Computed values

monoclinic HfO$_{2}$($\bar{1}$11) with hydroxyl coverages of 2.3 OH/nm² (terminal) and 2.3 OH/nm² (bridging), reaction O-H* + GaEt3 → O-GaEt2* + C2H6 (first ligand exchange), 1.31 nm² cell / HSE06-D3(BJ)//r²SCAN+rVV10 (remark: r2SCAN+rVV10 missed its lab check on barriers; a higher saddle may lie on the way; other bonds change too) / energy barrier measured from the adsorbed state 0.81 eV / relative energy of the transition state (zero = separated reactants) -0.89 eV / reverse barrier from the adsorbed products 0.94 eV
methyl-functionalized amorphous SiO$_{2}$ (model of SiOCH) with 2.8 Si-CH$_{3}$/nm² and 1.4 OH/nm², reaction MeSO3H → O3SMe* + H* (by O-H scission, opening one of the surface's Si-O bonds; MeSO3H = methanesulfonic acid), 1.45 nm² cell / rev-vdW-DF2//r²SCAN+rVV10 (remark: r2SCAN+rVV10 missed its lab check on barriers; one patch of a glass that a learned potential made; the slab may have a lower form) / reaction barrier from the adsorbed state 1.48 eV / ΔE$_{TS}$ (vs. separated reactants) 0.56 eV